DFT results

rMS-RPBEl gives Ga on the B site (Ga(B)) in Ir5FeSc2B2 (#127) (1 of 8 replaced) (remark: doubtful: it includes the strain energy of another functional's geometry) a ΔE_sub of 1.69 eV.
SevenNet-l3i5 (machine-learned potential) gives Cr6ScGe6 (#191) a cell volume per atom of 14.2 A^3/atom.
DFT (r2SCAN) predicts that the (001) facet of YCa4Se5 (#139) (14.6 Å slab) has a mean nearest-neighbour (NN) spacing of 2.920 Å, a geometric slab thickness excluding atomic radii of 11.89 Å and a minimum atomic pair distance r_min of 2.892 Å.
MACE-MPA-0 (machine-learned potential) predicts that a neutral Zr vacancy defect (Vac(Zr)) (site 3 of 4) in In2Zr9Sc (#123) (24-atom supercell, referenced to the pure elements) has an energy of formation of 1.87 eV.
SevenNet-0 (machine-learned potential) gives the (010) facet of NiPt5 (#65) (11.6 Å slab) a surface energy per unit area of 1.48 J m-2.
DFT (PBEsol) gives Sn2Be2PAs3 (#5) a cell volume per atom of 21.3 A^3/atom.
DFT (PBEsol) gives the (101) surface of BaAl2Si2 (I4/mmm) (12.0 Å film) a work function Φ of 4.20 eV.
DFT (PBEsol) gives the (100) facet of RhTiBaP2 (#119) (5.9 Å slab) a near-Fermi-level density of states (DOS, window half-width ≈ 0.2 eV) of 0.750 states/eV per atom.
DFT (r2SCAN) predicts that As on the Cu site (As(Cu)) in NiAs-type CuSn (x_As = 25%) has a near-Fermi-level density of states (DOS, window half-width ≈ 0.4 eV) of 0.388 states/eV per atom.
PBEsol+D3(BJ) predicts that the (010) facet of BiCuCa (#62) (4.6 Å slab) (remark: doubtful: it includes the strain energy of another functional's geometry) has a surface energy per unit area of 1.27 J m-2.
hybrid DFT (HSE06) predicts that Se substituting for O (site 1 of 2) in Al2O3 (Pbcn) (1 in 24) has a calculated largest gap near E_F of 5.172 eV and a calculated energy separation between the highest filled and lowest empty states of 5.172 eV. Experimentally, undoped Al2O3 (phase not stated) has a band gap of 8.7 eV.
DFT (r2SCAN) gives SrMnIrP2 (I-4m2) a calculated bandgap energy of 0.00 eV.